HSE06@PBE predicts that a 2D form of indium sulfide (InS) (R3m, #160) (layer count 2) has a computed energy gap of 2.06 eV. When bulk InS (orthorhombic, Pnnm) is measured, the band gap is 1.9 eV.